Crystal & Symmetry & Case & Functional & Theoretical band gap [eV] & lab value \\
\hline
tetragonal GaPt$_6$Ge & No. 121 & - & HSE06 & 0.0 & - \\
orthorhombic ZnPt$_2$Ca$_2$ & No. 71 & - & HISS+SOC & 0.0 & - \\
HfCo4Ge6 & I-42m & - & LDA & 0.0 & - \\
rhombohedral CdK$_4$AsP & No. 160 & - & HSE06@PBE & 1.3 & - \\
hexagonal titanium nitride (TiN) & No. 187 & using the MoN cell parameters & LDA & 0.0 & unstrained TiN (rock-salt (B1), Fm-3m): band gap = 0 eV (a metal, no gap) \\
monoclinic arsenic monosulfide (AsS) & No. 15 & under an applied pressure of 4.5 GPa & HSE06+D3(BJ) & 1.8 & AsS (realgar, P21/c) at ambient pressure: band gap = 2.5 eV \\
4H-germanium carbide & - & - & LDA & 2.1 & - \\
CsTiSe2 & C2/c & -3% biaxial strain in the (100) plane & PBEsol & 0.2 & - \\
MoNi7 & Fm-3m & - & r²SCAN-L & 0.0 & - \\
tetragonal Zn$_4$O$_3$S & No. 121 & uniaxially strained by -0.8% along [110] & GLLB-SC & 2.2 & - \\
tetragonal rubidium tetrafluoroaurate (RbAuF$_4$) & No. 123 & using the CsAuF$_4$ cell parameters & HSE03 & 0.0 & - \\
L12 Pt$_3$Co & - & AFM ↑↑↓↓ & MS0 & 0.0 & - \\
Ta2WTiSe8 & P-6m2 & - & r²SCAN+rVV10 & 0.0 & - \\
monoclinic GaNa$_4$Cl$_5$ & No. 12 & (001) biaxial strain, ε = +1% & r2SCAN & 4.0 & - \\
FeGeAl & I4mm & - & HSE06 & 0.0 & - \\
orthorhombic ordered Cd$_{0.5}$Zn$_{0.5}$S & No. 33 & - & PBE0 & 3.3 & - \\